First-principles data

| Compound | Method | Remark | Result |
|---|---|---|---|
| protolytic elimination of HBr from WBr₃F₂ + HF to form WBr₂F₃ in the gas phase | ωB97M-V//ωB97X-D3(BJ) | this method missed its lab check on transition metals' reaction enthalpies; strong spin-orbit coupling is left out | H(products) − H(reactants) at 298 K -8.1 kJ/mol; reaction Gibbs free energy (T = 100 °C, p = 1 bar) -13.4 kJ/mol; reaction Gibbs free energy (T = 200 °C, p = 1 bar) -15.1 kJ/mol; reaction Gibbs free energy (T = 300 °C, p = 1 bar) -16.8 kJ/mol; reaction Gibbs free energy (T = 400 °C, p = 1 bar) -18.5 kJ/mol |
| gas-phase protolysis MoH(NH2)Cp2 + NH3 → Mo(NH2)2Cp2 + H2 | r2SCAN-D4//ωB97X-D3(BJ) | the same calculation in ωB97M-V missed its lab check on transition metals' reaction enthalpies | H(products) − H(reactants) at 298 K 48.0 kJ/mol |